Computed values

crystal  case  functional  remark  activation energy from the adsorbed state [eV]  transition state energy with respect to the isolated reactants [eV]  barrier for the back reaction of the adsorbed products [eV]  overall kinetic barrier for reaction and desorption (largest cumulative climb between any state and a later one) [eV]
α-cristobalite SiO2(101) surface with a single-silanol density of 4.9 nm⁻²  reaction O-TaCl4* + BEt3 → O-TaEtCl3* + BEt2Cl (ligand swap with a co-reactant; following O-H* + TaCl5 → O-TaCl4* + HCl; the grafted Ta is bonded to one O and one OH of the surface), cell cross-section 1.63 nm² parallel to the surface  ωB97M-V//r²SCAN+rVV10  not checked against measurements; a higher saddle may lie on the way  1.24  0.59  0.59  1.24